First-principles data

When monoclinic ReO3Cl (space group P21/c) is calculated with r2SCAN+rVV10, the atomic volume is 17.8 A^3/atom.
When hexagonal CaPd6Ga4 (space group P-6m2) is calculated with DFT-r2SCAN, the avg. Im ε_inter for λ from 800 to 2500 nm is 43.
We ran DFT-r2SCAN on triclinic YMoON2 (space group P1) and found that its mean net atomic charge of Y from Bader analysis is 2.15 e, its mean net atomic charge of Mo from Bader analysis is 2.19 e, its mean net atomic charge of O from Bader analysis is -1.35 e and its mean net atomic charge of N from Bader analysis is -1.49 e.
We ran DFT-r2SCAN on rhombohedral Ba7Ti(BO3)6 (space group R-3) and found that its electron density-of-states effective mass is 22 m_e, its N_c at 300 K is 2.5e+21 per cm³, its splitting between the lowest and second-lowest conduction bands is 0.02 eV, its hole effective mass m_h* is 7.2 m_e, its hole DOS effective mass is 14 m_e and its valence-band effective DOS at 300 K is 1.3e+21 per cm³.
We ran DFT-r2SCAN on the Mössbauer hyperfine parameters of 193Ir in trigonal IrCu2 (space group P-3m1) and found that its isomer shift (IS) at the Ir site relative to Ir metal is 0.55 mm/s.
We ran r2SCAN+rVV10 on hexagonal Nd3MnBi5 (space group P63/mcm) and found that its DOS-weighted average of E − E_F over occupied Bi 6p states is -2.46 eV.
We ran DFT-r2SCAN on rhombohedral Ba6PtCu (space group R-3) and found that its formation energy per atom is -0.27 eV atom⁻¹.
We ran DFT-r2SCAN on orthorhombic La3Ni3Si7 (space group Amm2) and found that its elastic modulus c44 is 86.8 GPa, its elastic modulus c55 is 81.8 GPa and its elastic modulus c66 is 66.1 GPa.
We ran r2SCAN+rVV10 on triclinic C16H22O2 (space group P-1) and found that its elastic modulus c24 is 0.7 GPa, its elastic modulus c25 is -2.9 GPa, its elastic modulus c26 is -1.7 GPa, its elastic modulus c34 is -2.4 GPa, its elastic modulus c35 is 3.1 GPa and its elastic modulus c36 is -1.2 GPa.
We ran DFT-r2SCAN on tetragonal VNi5Ga4 (space group P4/mmm) and found that its interband ε_2 at 3 eV is 11 and its interband ε_2 at 5 eV is 9.6.
When Er2(C2O4)(HPO3)2·4H2O (space group P-1) is calculated with DFT-r2SCAN, the electron mass 11° off the [011] direction is 6.7 m_e and the CB effective mass m_e* at 11° from the a* direction is 11 m_e.
When Mg2In2Sn3 (space group Cmmm) is calculated with DFT-r2SCAN, the mean net atomic charge of Mg from Bader analysis is 1.42 e, the mean net atomic charge of In from Bader analysis is -0.70 e and the mean net atomic charge of Sn from Bader analysis is -0.48 e.
We ran DFT-r2SCAN on tetragonal ZnGa2AlAs4 (space group I-42m) and found that its Zn 3d partial density of states at the Fermi level per eV per Zn atom is 0.043, its Ga 4s partial density of states at the Fermi level per eV per Ga atom is 0.006, its Ga 4p partial density of states at the Fermi level per eV per Ga atom is 0.089, its Al 3p partial density of states at the Fermi level per eV per Al atom is 0.083, its As 4s partial density of states at the Fermi level per eV per As atom is 0.007 and its As 4p partial density of states at the Fermi level per eV per As atom is 0.54.
When C12H12Ho2N2O16 (space group P-1) is calculated with r2SCAN+rVV10, the B/G is 2.10, the speed of longitudinal sound waves is 4.41 km/s, the transverse sound velocity is 2.38 km/s, the Debye sound velocity v_D is 2.66 km/s, the Debye temperature is 372 K and the minimal lattice thermal conductivity (k_min) is 1.1 W m⁻¹ K⁻¹.
When Cs2B12Br12 (space group R-3) is calculated with r2SCAN+rVV10, the B/G is 2.52, the speed of longitudinal sound waves is 2.15 km/s, the transverse sound velocity is 1.10 km/s, the Debye sound velocity v_D is 1.23 km/s, the Debye temperature is 125 K and the minimal lattice thermal conductivity (k_min) is 0.28 W m⁻¹ K⁻¹.
We ran DFT-r2SCAN on Ba4HoPt3O12 (space group C2/m) and found that its μ_net without 4f moments is 0.95 μB per formula unit, its magnetisation excluding the 4f contribution is 0.037 T and its percentage spin polarisation at E_F without 4f moments is -62.